Calculated properties

rock-salt LuBi, +1.6% strain along the [111] axis, no transverse cell relaxation by MACE-MPA-0 (machine-learned potential) -> lowest optical phonon frequency at Γ (imaginary shown as negative) 108.5 cm⁻¹
Nb1 O8 Ti2 V1 (Cm) by GGA-PBEsol -> V/N 12.2 Å^3/atom
S7 Se1 W4 (Pm) by PBE+D3(BJ) (remark: doubtful) -> conduction-band effective mass 0.61 m_0
Hf2 O8 Ti1 Zr1 (P-42m), biaxially strained by -2.4% in the (001) plane by PW91 (remark: doubtful) -> hole effective mass (harmonic mean over directions) 2.442 m_0